First-principles data

| Formula | Symmetry | Theory | Result |
|---|---|---|---|
| Cs2KRuH6 | Fm-3m | PBEsol | elastic constant C44 15.00 GPa; largest spin moment on one atom 0.929 μB; Poisson's ratio (Hill average) 0.259; longitudinal speed of sound in a polycrystal 3.189 km/s; transverse speed of sound in a polycrystal 1.818 km/s; elastic Debye temperature 233.8 K |
| Rb2MgCdAs2 | P-4m2 | PET-OMAD-S (machine-learned potential) | elastic constant C44 11.67 GPa; Poisson's ratio (Hill average) 0.234; longitudinal speed of sound in a polycrystal 3.202 km/s; transverse speed of sound in a polycrystal 1.887 km/s; elastic Debye temperature 204.5 K |
| tetragonal YZn2Al2 | I4/mmm, #139 | PET-OMat-S (machine-learned potential) | elastic constant C44 56.14 GPa; Poisson's ratio (Hill average) 0.268; longitudinal speed of sound in a polycrystal 5.309 km/s; transverse speed of sound in a polycrystal 2.991 km/s; elastic Debye temperature 374.3 K |
| tetragonal BaPdAlSi2 | I4mm, #107 | SevenNet-l3i5 (machine-learned potential) | elastic constant C44 32.57 GPa; Poisson's ratio (Hill average) 0.342; longitudinal speed of sound in a polycrystal 4.754 km/s; transverse speed of sound in a polycrystal 2.328 km/s; elastic Debye temperature 282.9 K |
| Hg5SSe4 | I-4 | Stillinger-Weber (force field) | elastic constant C44 23.93 GPa; Poisson's ratio (Hill average) 0.338; longitudinal speed of sound in a polycrystal 3.150 km/s; transverse speed of sound in a polycrystal 1.557 km/s; elastic Debye temperature 172.3 K |
| MgBeSn2As4 | I-4 | PET-OMAD-S (machine-learned potential) | elastic constant C44 34.14 GPa; Poisson's ratio (Hill average) 0.296; longitudinal speed of sound in a polycrystal 4.326 km/s; transverse speed of sound in a polycrystal 2.328 km/s; elastic Debye temperature 266.2 K |
| trigonal HfNbV2N4 | P3m1, #156 | PBEsol | elastic constant C44 149.8 GPa; Poisson's ratio (Hill average) 0.258; longitudinal speed of sound in a polycrystal 7.786 km/s; transverse speed of sound in a polycrystal 4.444 km/s; elastic Debye temperature 690.5 K |
| trigonal Ge3S2Te | P-3m1, #164 | PBEsol | elastic constant C44 70.53 GPa; Poisson's ratio (Hill average) 0.201; longitudinal speed of sound in a polycrystal 4.942 km/s; transverse speed of sound in a polycrystal 3.024 km/s; elastic Debye temperature 359.7 K |
| tetragonal Hf4CoSi | I422, #97 | MACE-MPA-0 (machine-learned potential) | elastic constant C44 64.62 GPa; Poisson's ratio (Hill average) 0.320; longitudinal speed of sound in a polycrystal 4.276 km/s; transverse speed of sound in a polycrystal 2.201 km/s; elastic Debye temperature 278.8 K |
| tetragonal BaCa2LaIr | P4/mmm, #123 | MACE-MPA-0 (machine-learned potential) | elastic constant C44 13.49 GPa; Poisson's ratio (Hill average) 0.287; longitudinal speed of sound in a polycrystal 3.256 km/s; transverse speed of sound in a polycrystal 1.779 km/s; elastic Debye temperature 175.4 K |
| hexagonal Ga2TeSe | P-6m2, #187 | rVV10 | elastic constant C44 10.24 GPa; Poisson's ratio (Hill average) 0.259 |
| rhombohedral Pd3SnSe5 | R3, #146 | MACE-MPA-0 (machine-learned potential) | elastic constant C44 20.10 GPa; Poisson's ratio (Hill average) 0.343; longitudinal speed of sound in a polycrystal 3.368 km/s; transverse speed of sound in a polycrystal 1.646 km/s; elastic Debye temperature 200.4 K |
| tetragonal HfZrSi2As2 | P4mm, #99 | SevenNet-l3i5 (machine-learned potential) | elastic constant C44 70.51 GPa; Poisson's ratio (Hill average) 0.269; longitudinal speed of sound in a polycrystal 5.448 km/s; transverse speed of sound in a polycrystal 3.061 km/s; elastic Debye temperature 388.0 K |
| cubic RbCsS | F-43m, #216 | r2SCAN | elastic constant C44 4.75 GPa; Poisson's ratio (Hill average) 0.335; longitudinal speed of sound in a polycrystal 2.726 km/s; transverse speed of sound in a polycrystal 1.358 km/s; elastic Debye temperature 130.1 K |
| Ba2AsI | R3m | MACE-MPA-0 (machine-learned potential) | elastic constant C44 10.64 GPa; Poisson's ratio (Hill average) 0.214; longitudinal speed of sound in a polycrystal 2.691 km/s; transverse speed of sound in a polycrystal 1.623 km/s; elastic Debye temperature 152.8 K |
| tetragonal V3ZnCu | I4mm, #107 | PET-OMat-S (machine-learned potential) | elastic constant C44 48.83 GPa; Poisson's ratio (Hill average) 0.335; longitudinal speed of sound in a polycrystal 5.600 km/s; transverse speed of sound in a polycrystal 2.788 km/s; elastic Debye temperature 392.5 K |
| trigonal SrCa2Sb2 | P-3m1, #164 | SevenNet-l3i5 (machine-learned potential) | elastic constant C44 17.79 GPa; Poisson's ratio (Hill average) 0.345; longitudinal speed of sound in a polycrystal 3.591 km/s; transverse speed of sound in a polycrystal 1.746 km/s; elastic Debye temperature 176.0 K |
| hexagonal IrAl6Si2 | P-62m, #189 | MACE-MPA-0 (machine-learned potential) | elastic constant C44 24.22 GPa; Poisson's ratio (Hill average) 0.388; longitudinal speed of sound in a polycrystal 5.380 km/s; transverse speed of sound in a polycrystal 2.304 km/s; elastic Debye temperature 306.9 K |
| MgZnIn | F-43m | LDA | elastic constant C44 34.03 GPa; Poisson's ratio (Hill average) 0.277; longitudinal speed of sound in a polycrystal 4.223 km/s; transverse speed of sound in a polycrystal 2.347 km/s; elastic Debye temperature 284.5 K |
| trigonal SrGaP | P3m1, #156 | PBEsol | elastic constant C44 41.43 GPa; Poisson's ratio (Hill average) 0.246; longitudinal speed of sound in a polycrystal 4.414 km/s; transverse speed of sound in a polycrystal 2.562 km/s; elastic Debye temperature 294.8 K |
| cubic MgZrPtAg | F-43m, #216 | PBEsol | elastic constant C44 53.12 GPa; Poisson's ratio (Hill average) 0.370; longitudinal speed of sound in a polycrystal 4.330 km/s; transverse speed of sound in a polycrystal 1.965 km/s; elastic Debye temperature 253.4 K |
| tetragonal SrPd2SnP | I4mm, #107 | PET-OMAD-S (machine-learned potential) | elastic constant C44 39.53 GPa; Poisson's ratio (Hill average) 0.331; longitudinal speed of sound in a polycrystal 4.139 km/s; transverse speed of sound in a polycrystal 2.080 km/s; elastic Debye temperature 255.5 K |
| tetragonal Sr2AgAl | P4/mmm, #123 | MACE-MPA-0 (machine-learned potential) | elastic constant C44 22.18 GPa; Poisson's ratio (Hill average) 0.228; longitudinal speed of sound in a polycrystal 3.481 km/s; transverse speed of sound in a polycrystal 2.067 km/s; elastic Debye temperature 217.3 K |
| trigonal Sc3Te2Se | P-3m1, #164 | PET-OMat-S (machine-learned potential) | elastic constant C44 47.39 GPa; Poisson's ratio (Hill average) 0.314; longitudinal speed of sound in a polycrystal 4.368 km/s; transverse speed of sound in a polycrystal 2.275 km/s; elastic Debye temperature 263.0 K |